Calculated properties

According to PBE0, ScZnAlC2 [P-4m2] (at 1.5 GPa) has a computed VBM–CBM gap of 2.17 eV.

According to DFT-PBE, beta-LiAl [Fd-3m] (+3% uniaxial strain along [001]) has a computed VBM–CBM gap of 0.00 eV. In the lab, unstrained LiAl (NaTl type, Fd-3m) shows a band gap of 0 eV (metallic, no gap).

According to DFT-PBE, rhombohedral CuSbTe₂ [R3m] has a computed VBM–CBM gap of 0.00 eV.

According to rev-vdW-DF2, an atomically thin sheet of ordered Sn₀.₅Ge₀.₅S (uniaxial strain of -0.75% in the sheet plane, transverse to the shortest primitive vector) has a computed VBM–CBM gap of 1.03 eV.

According to mBJ, tetragonal Pb₂InVO₆ [P4/mmm] has a computed VBM–CBM gap of 0.00 eV.

According to DFT-PBEsol, monoclinic ordered Hf₀.₅Zr₀.₅O₂ [C2/m] (using the HfTiO₄ cell parameters) has a computed VBM–CBM gap of 4.22 eV.

At the DFT-PBEsol level, monoclinic Hf₂TiNbO₈ [P2] shows a computed VBM–CBM gap of 0.00 eV.

According to WC, hexagonal Sb₂AlP₃ [P6̄m2] has a computed VBM–CBM gap of 0.00 eV.

At the WC level, PbFCl-type SrFI shows a computed VBM–CBM gap of 4.20 eV.

According to PBE0@PBE, monoclinic K₂SnGeCl₆ [Pm] has a computed VBM–CBM gap of 4.67 eV.

At the DFT-PBE level, HfZrC2 [P4/mmm] (+1% uniaxial strain along [001]) shows a computed VBM–CBM gap of 0.00 eV.

According to GW (G₀W₀@PBE), tetragonal SrC2 [I4/mmm] has a computed VBM–CBM gap of 3.53 eV.